Relaxed structures from a DFT study of N on Si's site near the interface of SiO2 on the polar faces of 4H-SiC

They can include metastable forms and reference structures, such as a clean host or a free molecule. Learned potentials proposed many of the starting structures, and made any amorphous part.

A periodic cell (C91H8NO63Si119, charge +2, net moment 1 μB), relaxed in r2SCAN:
282
Lattice="11.0972 0 0 -0.4268 11.089 0 -0.8096 0.6209 25.9901" pbc="T T T"
O 9.669 5.694 0.388
C 4.174 4.678 0.479
C 6.194 7.023 0.492
C 4.974 1.675 0.621
C 3.205 7.632 0.582
C 8.154 8.972 0.588
C 10.84 0.047 0.731
C 7.992 1.055 0.719
C 1.947 2.358 0.739
C 7.15 3.963 0.704
C 1.123 5.243 0.746
C 0.164 8.224 0.736
C 5.298 9.869 0.743
C 2.327 10.551 0.723
C 10.099 2.991 0.799
N 7.498 7.654 0.985
Si 3.687 2.922 1.223
Si 2.866 5.855 1.165
Si 7.009 10.363 1.24
Si 6.64 2.215 1.319
Si 8.856 4.26 1.324
Si 5.863 5.21 1.251
Si -0.095 6.511 1.349
Si 4.871 8.152 1.279
Si 1.914 8.809 1.306
Si 9.955 9.42 1.344
Si 4.04 11.081 1.339
Si 1.478 0.636 1.359
Si 0.695 3.533 1.407
Si 9.672 1.317 1.496
C 7.756 7.067 2.076
C 3.667 2.909 3.142
C 2.815 5.844 3.105
C 1.501 0.662 3.233
C 6.641 2.171 3.198
C 8.807 4.382 3.188
C 5.802 5.14 3.16
C -0.206 6.545 3.195
C 4.942 8.076 3.168
C 1.938 8.796 3.188
C 10.025 9.499 3.223
C 7.071 10.312 3.158
C 4.066 11.047 3.212
C 9.645 1.372 3.317
C 0.675 3.594 3.263
C 7.967 7.317 3.406
Si 6.202 0.444 3.842
Si 3.219 1.185 3.845
Si 5.352 3.4 3.824
Si 2.396 4.126 3.823
Si 4.505 6.35 3.815
Si 1.548 7.063 3.813
Si 3.644 9.312 3.84
Si 0.253 1.883 3.923
Si 8.348 2.625 3.861
Si 10.505 4.826 3.884
Si 7.489 5.535 3.91
Si 9.702 7.813 3.933
Si 6.602 8.622 3.874
Si 0.658 10.025 3.858
Si 8.761 10.742 3.895
C 6.207 0.421 5.728
C 3.217 1.174 5.739
C 8.339 2.637 5.737
C 5.35 3.386 5.719
C 2.383 4.125 5.721
C 4.497 6.345 5.71
C 1.521 7.065 5.707
C 6.623 8.568 5.739
C 3.642 9.301 5.729
C 0.653 10.027 5.747
C 0.237 1.893 5.783
C 10.48 4.848 5.75
C 7.482 5.574 5.766
C 9.639 7.801 5.779
C 8.759 10.747 5.765
Si 1.517 0.666 6.401
Si 9.616 1.394 6.383
Si 6.622 2.143 6.368
Si 3.649 2.892 6.384
Si 0.68 3.624 6.382
Si 8.773 4.35 6.388
Si 5.759 5.105 6.374
Si 2.799 5.842 6.375
Si -0.171 6.567 6.384
Si 7.904 7.321 6.376
Si 4.912 8.066 6.378
Si 1.939 8.795 6.375
Si 10.05 9.536 6.41
Si 7.05 10.287 6.404
Si 4.07 11.027 6.382
C 9.604 1.393 8.247
C 6.612 2.13 8.244
C 8.765 4.355 8.248
C 5.753 5.113 8.242
C -0.179 6.579 8.244
C 7.893 7.334 8.235
C 1.508 0.669 8.28
C 3.644 2.887 8.273
C 0.675 3.628 8.25
C 2.788 5.845 8.266
C 4.914 8.066 8.259
C 1.935 8.795 8.259
C 10.041 9.537 8.278
C 7.042 10.284 8.281
C 4.064 11.022 8.271
Si 7.02 3.859 8.844
Si 9.193 6.114 8.837
Si 7.902 0.922 8.921
Si 4.911 1.653 8.939
Si 1.94 2.401 8.926
Si 10.07 3.105 8.859
Si 4.059 4.609 8.924
Si 1.084 5.345 8.918
Si 6.19 6.833 8.898
Si 3.215 7.567 8.919
Si 0.228 8.302 8.906
Si 8.324 9.05 8.912
Si 5.335 9.787 8.927
Si 2.36 10.523 8.913
Si -0.636 11.269 8.913
C 10.073 3.097 10.712
C 7.005 3.851 10.688
C 9.183 6.122 10.677
C 7.898 0.927 10.824
C 1.929 2.411 10.825
C 4.058 4.611 10.824
C 1.073 5.345 10.819
C 6.187 6.833 10.787
C 3.213 7.57 10.818
C 0.214 8.298 10.788
C 8.315 9.049 10.798
C 5.329 9.787 10.824
C 2.348 10.525 10.796
C -0.648 11.277 10.796
C 4.902 1.653 10.862
Si 8.753 4.356 11.114
Si 1.492 0.677 11.415
Si 5.791 5.095 11.402
Si -0.237 6.564 11.409
Si 7.901 7.303 11.403
Si 1.916 8.802 11.425
Si 10.033 9.546 11.405
Si 9.606 1.428 11.462
Si 6.625 2.167 11.461
Si 3.62 2.902 11.509
Si 0.625 3.623 11.465
Si 2.784 5.846 11.465
Si 4.92 8.064 11.475
Si 7.038 10.284 11.452
Si 4.039 11.001 11.486
C 8.753 4.343 12.836
C 1.489 0.68 13.269
C 5.828 5.085 13.28
C -0.272 6.538 13.306
C 7.914 7.276 13.295
C 1.89 8.8 13.294
C 10.027 9.562 13.27
C 7.03 10.286 13.339
C 9.596 1.456 13.431
C 6.632 2.181 13.39
C 0.578 3.628 13.41
C 2.796 5.861 13.365
C 4.93 8.059 13.414
C 4.028 10.984 13.403
C 3.595 2.921 13.47
Si 7.65 5.441 13.814
Si 8.369 2.882 13.894
Si 10.21 4.796 13.864
Si 4.564 6.302 13.937
Si 1.434 7.077 13.905
Si 9.609 7.82 13.864
Si 0.628 10.048 13.892
Si 8.741 10.783 13.941
Si 6.173 0.435 13.977
Si 3.171 1.148 13.979
Si 0.235 1.877 13.997
Si 5.359 3.417 13.977
Si 6.673 8.532 13.979
Si 3.564 9.22 14.043
Si 2.256 4.198 14.052
C 8.735 4.41 15.161
H 1.27 7.156 15.35
O 9.548 7.958 15.494
O 0.668 10.213 15.537
O 6.023 0.459 15.59
O 2.95 1.024 15.611
O 5.512 3.63 15.608
O 4.785 6.165 15.567
O 6.997 8.575 15.611
O 8.746 10.531 15.573
O 0.424 1.665 15.657
O 1.984 4.483 15.665
O 3.317 8.947 15.657
Si 8.496 9.021 16.146
Si 1.516 0.547 16.232
H 8.716 4.453 16.247
Si 5.171 4.915 16.538
H 10.369 1.769 17.09
Si 2.381 5.133 17.106
O 2.432 6.748 17.101
Si 3.047 8.252 17.116
Si 6.168 0.791 17.152
O 7.396 1.831 17.306
O 3.86 4.56 17.42
O 6.252 5.294 17.673
O 8.756 8.975 17.717
O 4.832 1.508 17.755
O 4.5 8.208 17.807
O 1.162 11.5 17.839
O 9.969 1.548 17.943
O 6.029 10.449 17.876
O 2.03 9.097 18.057
O 1.463 4.598 18.331
Si 8.562 2.178 18.368
O 8.695 3.793 18.55
Si 5.548 9.097 18.636
O 8.93 6.494 18.715
Si 8.36 7.998 18.938
Si 1.422 10.312 18.938
O 6.749 8.089 19.026
Si 4.513 2.263 19.161
Si 5.85 5.069 19.267
O 2.958 2.67 19.362
O 5.464 3.513 19.448
Si 8.664 5.099 19.507
O 8.104 1.454 19.749
Si 1.811 3.752 19.68
H 4.792 5.964 19.73
O 0.042 9.98 19.716
O 4.843 9.576 20.001
O 2.463 10.676 20.144
O 0.464 3.014 20.215
O 7.19 5.272 20.157
O 4.929 1.186 20.288
O 8.986 8.585 20.299
Si 4.006 10.786 20.636
O 9.742 4.885 20.697
Si 10.021 9.69 20.841
O 2.263 4.761 20.913
Si 8.602 1.169 21.243
Si -0.591 3.591 21.31
O 9.196 11.001 21.309
O 9.428 2.479 21.741
O 0.703 6.643 21.967
O 7.288 0.922 22.183
O -0.413 9.037 22.186
O 4.4 10.708 22.213
Si 1.489 5.248 22.252
O 0.311 4.148 22.573
Si -0.004 7.698 22.949
Si 5.553 11.517 23.005
O 2.459 5.534 23.535
O 9.746 7.055 23.724
O 5.249 1.561 23.876
O 1.085 7.985 24.119
O 3.92 8.185 24.123
O 4.103 3.716 24.176
O 5.081 5.995 24.202
O 6.797 8.155 24.188
O 6.083 10.543 24.186
O 9.811 2.078 24.308
O 8.742 4.574 24.285
O 2.419 10.143 24.307
O 8.678 10.426 24.299
O 0.003 11.233 24.31
O 2.623 1.608 24.363
Si 3.677 5.195 24.549
Si 5.33 7.536 24.612
Si 4.08 2.228 24.726
Si 2.457 8.585 24.712
Si 7.299 9.658 24.697
Si 9.601 5.861 24.787
Si 9.64 11.645 24.848
Si 1.509 11.332 24.868
Si 8.827 3.115 25.067
O 7.488 2.128 25.318
O 0.025 5.587 25.315
H 1.037 3.014 25.636
H 6.324 4.538 25.599
H -0.633 8.857 25.631
H 4.467 10.505 25.64

A periodic cell (C91H8NO63Si119, charge +3), relaxed in r2SCAN:
282
Lattice="11.0972 0 0 -0.4268 11.089 0 -0.8096 0.6209 25.9901" pbc="T T T"
O 9.656 5.687 0.4
C 4.167 4.665 0.476
C 6.193 6.992 0.547
C 8.183 9.008 0.546
C 4.974 1.664 0.619
C 3.204 7.621 0.587
C 10.848 0.043 0.717
C 7.996 1.05 0.708
C 1.949 2.35 0.732
C 7.153 3.949 0.699
C 1.119 5.233 0.742
C 0.168 8.213 0.728
C 5.303 9.855 0.736
C 2.329 10.54 0.717
C 10.106 2.975 0.787
N 7.503 7.684 0.982
Si 3.684 2.906 1.22
Si 5.845 5.168 1.243
Si 2.861 5.845 1.163
Si 7.008 10.369 1.224
Si 6.639 2.202 1.313
Si 8.867 4.234 1.304
Si -0.097 6.501 1.341
Si 4.859 8.147 1.288
Si 1.915 8.801 1.303
Si 9.98 9.426 1.329
Si 4.04 11.07 1.334
Si 1.484 0.629 1.351
Si 0.697 3.522 1.4
Si 9.676 1.306 1.485
C 7.807 7.403 2.145
C 3.661 2.9 3.138
C 5.796 5.13 3.148
C 2.809 5.834 3.103
C 1.494 0.653 3.226
C 6.637 2.162 3.192
C 8.808 4.372 3.169
C -0.212 6.532 3.189
C 4.92 8.072 3.175
C 1.926 8.789 3.186
C 10.012 9.484 3.213
C 7.063 10.301 3.151
C 4.059 11.038 3.208
C 9.641 1.359 3.308
C 0.67 3.584 3.256
C 7.927 7.309 3.423
Si 6.19 0.442 3.843
Si 3.212 1.176 3.846
Si 5.342 3.381 3.826
Si 2.389 4.115 3.825
Si 4.493 6.343 3.82
Si 1.55 7.055 3.816
Si 3.622 9.313 3.848
Si 0.248 1.873 3.921
Si 8.345 2.605 3.858
Si 10.505 4.813 3.883
Si 7.469 5.453 3.906
Si 9.752 7.807 3.948
Si 6.531 8.661 3.91
Si 0.654 10.021 3.86
Si 8.752 10.735 3.897
C 6.198 0.418 5.725
C 3.21 1.168 5.736
C 8.332 2.634 5.73
C 5.343 3.382 5.715
C 2.376 4.119 5.718
C 10.475 4.841 5.743
C 7.477 5.578 5.743
C 4.487 6.341 5.708
C 1.512 7.06 5.705
C 3.63 9.297 5.731
C 0.643 10.021 5.744
C 0.23 1.886 5.779
C 9.628 7.795 5.774
C 6.608 8.571 5.751
C 8.749 10.743 5.761
Si 1.51 0.662 6.405
Si 9.61 1.391 6.386
Si 6.615 2.139 6.371
Si 3.641 2.886 6.387
Si 0.675 3.615 6.385
Si 8.774 4.343 6.387
Si 5.744 5.102 6.374
Si 2.789 5.835 6.38
Si -0.174 6.555 6.389
Si 7.892 7.323 6.382
Si 4.892 8.062 6.39
Si 1.928 8.79 6.382
Si 10.042 9.539 6.414
Si 7.041 10.293 6.416
Si 4.06 11.024 6.388
C 9.596 1.39 8.244
C 6.605 2.127 8.241
C 0.667 3.624 8.247
C 8.755 4.354 8.239
C 5.748 5.111 8.235
C -0.189 6.575 8.241
C 7.883 7.33 8.23
C 1.5 0.665 8.278
C 3.637 2.883 8.271
C 2.78 5.841 8.264
C 4.904 8.062 8.261
C 1.926 8.791 8.259
C 10.031 9.532 8.275
C 7.034 10.282 8.283
C 4.056 11.018 8.27
Si 7.012 3.855 8.845
Si 9.185 6.11 8.839
Si 7.894 0.921 8.927
Si 4.904 1.65 8.944
Si 1.933 2.397 8.93
Si 10.063 3.102 8.86
Si 4.051 4.605 8.925
Si 1.076 5.34 8.922
Si 6.18 6.83 8.902
Si 3.204 7.563 8.926
Si 0.219 8.299 8.91
Si 8.315 9.048 8.917
Si 5.325 9.785 8.933
Si 2.351 10.52 8.918
Si -0.643 11.267 8.916
C 10.064 3.094 10.709
C 6.998 3.848 10.685
C 9.175 6.119 10.675
C 7.89 0.924 10.823
C 1.922 2.408 10.823
C 4.051 4.609 10.82
C 1.065 5.342 10.817
C 6.179 6.83 10.785
C 3.205 7.567 10.818
C 0.206 8.294 10.787
C 8.307 9.045 10.797
C 5.321 9.784 10.824
C 2.34 10.522 10.795
C -0.656 11.274 10.794
C 4.894 1.65 10.861
Si 8.745 4.353 11.116
Si 1.485 0.674 11.418
Si 5.783 5.092 11.405
Si -0.245 6.56 11.412
Si 7.893 7.299 11.406
Si 1.908 8.799 11.429
Si 10.025 9.543 11.408
Si 9.598 1.426 11.466
Si 6.617 2.164 11.465
Si 3.613 2.899 11.512
Si 0.617 3.62 11.467
Si 2.776 5.843 11.467
Si 4.912 8.061 11.479
Si 7.03 10.281 11.456
Si 4.031 10.998 11.49
C 8.745 4.34 12.836
C 1.481 0.677 13.267
C 5.821 5.082 13.278
C -0.28 6.535 13.305
C 7.906 7.272 13.295
C 1.882 8.797 13.294
C 10.02 9.559 13.269
C 7.023 10.283 13.338
C 9.589 1.453 13.429
C 6.625 2.179 13.389
C 0.571 3.625 13.407
C 2.788 5.858 13.364
C 4.923 8.056 13.413
C 4.021 10.981 13.402
C 3.588 2.919 13.467
Si 7.643 5.438 13.816
Si 8.361 2.879 13.896
Si 10.203 4.793 13.865
Si 4.557 6.299 13.939
Si 1.426 7.074 13.907
Si 9.601 7.817 13.866
Si 0.62 10.045 13.893
Si 8.734 10.78 13.942
Si 6.166 0.432 13.979
Si 3.164 1.145 13.98
Si 0.228 1.875 13.997
Si 5.351 3.414 13.978
Si 6.666 8.53 13.982
Si 3.557 9.217 14.045
Si 2.249 4.195 14.053
C 8.727 4.406 15.161
H 1.261 7.152 15.352
O 9.541 7.956 15.494
O 0.66 10.212 15.536
O 6.017 0.456 15.589
O 2.943 1.022 15.609
O 5.506 3.628 15.607
O 4.78 6.162 15.566
O 6.991 8.574 15.611
O 8.739 10.529 15.572
O 0.418 1.664 15.654
O 1.976 4.48 15.663
O 3.31 8.943 15.655
Si 8.49 9.02 16.149
Si 1.509 0.546 16.232
H 8.709 4.45 16.247
Si 5.165 4.912 16.54
H 10.369 1.772 17.091
Si 2.374 5.131 17.106
O 2.425 6.745 17.098
Si 3.041 8.249 17.116
Si 6.165 0.789 17.152
O 7.394 1.83 17.301
O 3.852 4.556 17.418
O 6.247 5.291 17.673
O 8.751 8.976 17.719
O 4.83 1.509 17.753
O 4.495 8.206 17.805
O 1.155 11.501 17.837
O 9.967 1.549 17.942
O 6.024 10.448 17.876
O 2.023 9.096 18.054
O 1.457 4.594 18.331
Si 8.559 2.179 18.363
O 8.692 3.793 18.549
Si 5.543 9.095 18.634
O 8.927 6.496 18.716
Si 8.354 7.998 18.939
Si 1.415 10.311 18.932
O 6.744 8.088 19.029
Si 4.509 2.263 19.159
Si 5.845 5.07 19.268
O 2.953 2.664 19.361
O 5.456 3.515 19.453
Si 8.659 5.1 19.505
O 8.101 1.454 19.745
Si 1.806 3.745 19.675
H 4.788 5.967 19.731
O 0.036 9.978 19.713
O 4.837 9.574 20.001
O 2.454 10.676 20.141
O 0.46 3.012 20.218
O 7.186 5.272 20.158
O 4.926 1.185 20.287
O 8.979 8.586 20.304
Si 3.997 10.786 20.626
O 9.737 4.887 20.698
Si 10.017 9.691 20.836
O 2.263 4.753 20.912
Si 8.601 1.171 21.235
Si -0.598 3.592 21.306
O 9.195 11.003 21.314
O 9.422 2.481 21.744
O 0.709 6.643 21.967
O 7.287 0.922 22.182
Si 1.486 5.242 22.244
O -0.413 9.041 22.187
O 4.384 10.709 22.208
O 0.303 4.152 22.575
Si 0.001 7.702 22.939
Si 5.55 11.508 22.987
O 2.462 5.528 23.533
O 9.748 7.061 23.725
O 5.261 1.534 23.899
O 1.091 7.98 24.119
O 4.115 3.704 24.176
O 5.09 5.98 24.232
O 6.816 8.123 24.226
O 3.944 8.179 24.167
O 6.086 10.507 24.152
O 9.821 2.073 24.299
O 8.735 4.571 24.284
O 2.436 10.133 24.311
O 8.693 10.42 24.272
O 0.015 11.22 24.3
O 2.626 1.602 24.361
Si 3.675 5.18 24.54
Si 5.346 7.515 24.641
Si 4.086 2.215 24.72
Si 2.462 8.576 24.714
Si 7.318 9.648 24.654
Si 9.601 5.858 24.77
Si 9.652 11.639 24.825
Si 1.519 11.322 24.858
Si 8.831 3.105 25.051
O 7.493 2.119 25.31
O 0.017 5.58 25.314
H 1.041 3.005 25.629
H 6.322 4.524 25.594
H -0.624 8.845 25.623
H 4.465 10.487 25.632

A periodic cell (C91H8NO63Si119, charge +3), relaxed in r2SCAN:
282
Lattice="11.0972 0 0 -0.4268 11.089 0 -0.8096 0.6209 25.9901" pbc="T T T"
C 4.068 4.688 0.503
C 4.931 1.642 0.632
C 3.203 7.636 0.643
N 8.318 9.293 0.612
C 10.864 0.167 0.74
C 7.959 1.083 0.722
C 1.885 2.425 0.738
C 0.891 5.353 0.736
C 2.321 10.571 0.731
C 9.992 3.111 0.778
C 7.021 3.89 0.788
C 6.414 6.875 0.818
C 0.131 8.313 0.762
C 5.342 9.812 0.762
C 8.975 6.201 0.943
Si 3.631 2.917 1.216
Si 2.727 5.883 1.164
Si 7.06 10.364 1.223
Si 6.58 2.176 1.345
Si 5.744 5.113 1.32
Si 4.94 8.087 1.346
Si 1.888 8.832 1.318
Si 9.943 9.559 1.31
Si 4.041 11.04 1.334
Si 1.47 0.689 1.353
Si 0.592 3.608 1.372
Si 9.631 1.401 1.476
Si 8.693 4.291 1.45
Si -0.3 6.637 1.451
C 7.768 6.903 1.517
C 7.852 7.233 3.017
C 2.736 5.837 3.118
C 7.041 10.292 3.145
C 1.461 0.666 3.239
C 6.587 2.134 3.232
C 3.61 2.89 3.152
C 5.711 5.087 3.204
C 4.866 8.059 3.211
C 1.887 8.801 3.208
C 9.966 9.511 3.198
C 4.029 11.025 3.219
C 9.597 1.383 3.315
C 0.611 3.606 3.253
C 8.723 4.325 3.293
C -0.233 6.565 3.283
Si 6.163 0.406 3.838
Si 3.176 1.168 3.839
Si 5.291 3.362 3.843
Si 2.331 4.119 3.813
Si 4.43 6.329 3.816
Si 1.487 7.071 3.837
Si 9.558 7.785 3.813
Si 6.586 8.542 3.754
Si 3.591 9.303 3.843
Si 0.599 10.02 3.844
Si 0.204 1.89 3.907
Si 8.287 2.602 3.898
Si 10.44 4.832 3.891
Si 7.412 5.542 3.852
Si 8.717 10.745 3.87
C 6.166 0.395 5.735
C 3.178 1.158 5.746
C 5.306 3.363 5.741
C 2.337 4.113 5.728
C 7.434 5.588 5.732
C 4.443 6.329 5.717
C 1.483 7.064 5.733
C 9.557 7.793 5.713
C 6.6 8.539 5.676
C 3.6 9.291 5.74
C 0.607 10.017 5.746
C 0.194 1.887 5.785
C 8.289 2.613 5.773
C 10.437 4.837 5.765
C 8.719 10.745 5.755
Si -0.228 6.57 6.348
Si 7.858 7.315 6.345
Si 4.884 8.053 6.342
Si 1.476 0.653 6.388
Si 9.576 1.381 6.381
Si 6.579 2.115 6.374
Si 3.605 2.875 6.382
Si 0.635 3.615 6.378
Si 8.723 4.345 6.365
Si 5.717 5.095 6.353
Si 2.753 5.832 6.374
Si 1.9 8.788 6.372
Si 10 9.517 6.37
Si 7.015 10.256 6.367
Si 4.032 11.01 6.377
C 8.722 4.349 8.244
C 5.72 5.102 8.236
C -0.223 6.578 8.23
C 7.855 7.324 8.222
C 4.886 8.057 8.245
C 1.473 0.66 8.283
C 9.571 1.379 8.257
C 6.573 2.113 8.257
C 3.606 2.876 8.282
C 0.637 3.62 8.26
C 2.752 5.835 8.273
C 1.901 8.79 8.267
C 10.004 9.523 8.262
C 7.009 10.265 8.267
C 4.03 11.011 8.277
Si 6.986 3.843 8.837
Si 9.159 6.106 8.822
Si 7.871 0.9 8.915
Si 4.878 1.637 8.943
Si 1.907 2.387 8.929
Si 10.034 3.095 8.856
Si 4.028 4.596 8.919
Si 1.049 5.339 8.91
Si 6.161 6.821 8.883
Si 3.189 7.558 8.91
Si 0.196 8.291 8.896
Si 8.295 9.034 8.898
Si 5.308 9.771 8.916
Si 2.331 10.511 8.914
Si -0.664 11.251 8.906
C 10.047 3.085 10.723
C 6.976 3.841 10.687
C 9.156 6.116 10.672
C 7.873 0.914 10.825
C 1.902 2.404 10.832
C 4.032 4.604 10.824
C 1.046 5.339 10.82
C 6.16 6.825 10.779
C 3.19 7.564 10.818
C 0.188 8.29 10.787
C 8.29 9.039 10.793
C 5.305 9.778 10.821
C 2.323 10.518 10.802
C -0.673 11.268 10.798
C 4.873 1.644 10.87
Si 8.711 4.362 11.112
Si 1.463 0.674 11.425
Si 5.759 5.094 11.402
Si -0.269 6.561 11.413
Si 7.869 7.301 11.401
Si 1.886 8.799 11.434
Si 10.003 9.541 11.412
Si 9.576 1.421 11.476
Si 6.597 2.161 11.469
Si 3.592 2.901 11.521
Si 0.596 3.623 11.48
Si 2.755 5.845 11.471
Si 4.893 8.06 11.479
Si 7.01 10.277 11.458
Si 4.014 10.995 11.497
C 8.752 4.316 12.836
C 1.478 0.669 13.275
C 5.822 5.069 13.274
C -0.286 6.525 13.31
C 7.903 7.257 13.291
C 1.877 8.788 13.303
C 10.017 9.548 13.275
C 7.02 10.27 13.34
C 9.586 1.44 13.442
C 6.62 2.168 13.393
C 0.568 3.619 13.421
C 2.785 5.852 13.371
C 4.922 8.046 13.412
C 4.02 10.97 13.41
C 3.584 2.915 13.475
Si 7.632 5.433 13.825
Si 8.349 2.874 13.914
Si 10.192 4.791 13.882
Si 1.416 7.07 13.927
Si 9.591 7.812 13.877
Si 0.613 10.043 13.916
Si 6.163 0.425 14.001
Si 3.161 1.143 13.992
Si 0.226 1.869 14.027
Si 5.346 3.41 13.994
Si 4.553 6.295 13.951
Si 6.659 8.523 13.995
Si 8.724 10.77 13.962
Si 2.241 4.197 14.081
Si 3.551 9.21 14.065
C 8.708 4.41 15.166
H 1.252 7.143 15.372
O 9.534 7.943 15.499
O 6.046 0.444 15.606
O 2.958 1.016 15.613
O 5.525 3.628 15.611
O 4.808 6.156 15.566
O 6.993 8.557 15.615
O 0.667 10.214 15.553
O 8.734 10.512 15.583
O 0.442 1.661 15.671
O 1.977 4.489 15.681
O 3.324 8.93 15.666
Si 8.488 9.005 16.175
Si 1.534 0.541 16.264
H 8.681 4.456 16.252
Si 5.192 4.911 16.557
Si 2.395 5.133 17.133
O 2.453 6.749 17.102
Si 3.09 8.245 17.149
Si 6.225 0.756 17.181
H 10.429 1.818 17.154
O 7.454 1.796 17.313
O 3.875 4.554 17.413
O 6.281 5.288 17.675
O 8.77 8.961 17.732
O 4.887 1.457 17.784
O 4.56 8.184 17.795
O 6.097 10.405 17.872
O 1.229 11.506 17.856
O 10.013 1.534 17.977
O 2.1 9.113 18.084
Si 8.603 2.17 18.398
O 1.497 4.583 18.353
O 8.733 3.791 18.524
O 8.972 6.489 18.719
Si 5.595 9.07 18.658
Si 8.408 7.989 18.977
Si 1.487 10.325 18.976
O 6.794 8.07 19.067
Si 4.566 2.226 19.186
O 3.009 2.633 19.33
Si 5.902 5.046 19.282
O 5.515 3.488 19.428
Si 8.723 5.086 19.507
Si 1.883 3.723 19.694
H 4.841 5.936 19.745
O 0.074 10.01 19.677
O 8.142 1.468 19.782
O 4.861 9.563 19.994
O 0.539 3 20.236
O 7.247 5.245 20.158
O 2.514 10.672 20.197
O 4.976 1.172 20.334
O 9.064 8.586 20.314
O 9.815 4.875 20.674
Si 4.067 10.768 20.694
Si -1 9.707 20.845
O 2.399 4.713 20.905
Si 8.668 1.18 21.275
Si -0.511 3.605 21.327
O 9.253 11.005 21.313
O 9.515 2.485 21.747
O 0.928 6.697 21.841
O -0.232 9.08 22.134
O 7.36 0.938 22.221
Si 1.615 5.275 22.214
O 4.532 10.657 22.25
O 0.407 4.211 22.55
Si 0.141 7.691 22.839
Si 5.624 11.552 23.058
O 9.841 6.98 23.36
O 2.557 5.577 23.515
O 5.226 1.623 23.796
O 8.747 4.539 24.105
O 1.173 7.936 24.088
O 4.13 3.753 24.247
O 9.773 2.118 24.324
O 6.77 8.343 24.348
O 2.425 10.127 24.331
O 8.744 10.437 24.327
O 6.16 10.734 24.348
O 0.02 11.298 24.307
O 2.638 1.613 24.352
O 5.147 6.032 24.363
O 4.045 8.222 24.447
Si 9.433 5.968 24.541
Si 3.713 5.238 24.594
Si 4.088 2.241 24.722
Si 2.489 8.576 24.783
Si 10.087 0.614 24.856
Si 5.466 7.535 24.891
Si 7.346 9.795 24.854
Si 1.523 11.339 24.867
Si 8.768 3.184 25.025
O 7.434 2.186 25.322
O -0.225 5.764 25.315
O 8.274 6.681 25.51
H 0.995 3.05 25.632
H 6.255 4.495 25.685
H -0.667 8.859 25.658
H 4.472 10.429 25.662
